Simulation summary

Calculations on Sc2PCl3 in P4/mmm, no. 123 with revPBE yield a density of states within about 0.2 eV of the Fermi energy of 0.331 states/eV per atom.
With PBEsol, we obtain for a freestanding sheet of MoS2 (molybdenum(IV) sulfide) an average nearest-neighbour interatomic distance of 2.410 Å, a thickness d from the bottommost to the topmost atom of 3.208 Å, an a-axis lattice constant of 3.115 Å and an average distance from the Mo site to its 6 nearest neighbors of 2.410 Å.
Calculations on NiAgCo2 in P4mm, no. 99 with SevenNet-0 (machine-learned potential) yield a formation energy from the elements of 0.19 eV per atom.
With PET-MAD-S 1.6 (machine-learned potential), we obtain for MgHg5S3Se3 in P3m1, no. 156 an average volume per atom of 27.3 Å3/atom.
Calculations on Sc3GaB in Pm-3m, no. 221 (under an applied pressure of 6 GPa) with r2SCAN yield a calculated band-gap energy of 0.00 eV.
Calculations on NaAlSiO4 in P63, no. 173 with LDA (remark: doubtful: it includes the strain energy of another functional's geometry) yield a formation energy from the elements of -2.96 eV per atom. Measurements on NaAlSiO4 (nepheline, P63) find a formation enthalpy of -2092.1 kJ/mol, or -3.0976 eV/atom (298 K, from the elements, adjusted for consistency with phase equilibria).
With LDA, we obtain for zinc-blende indium monophosphide (-0.75% uniaxial strain parallel to [110]) a me* of 0.05 m₀. When unstrained InP (F-43m) is measured, the electron mass is 0.077 m_e (at Γ).
With PBEsol, we obtain for ScTaO4 (scandium orthotantalate) in P-4m2, no. 115 (keeping the AlTaO4 lattice) (remark: doubtful) a me* of 0.66 m₀.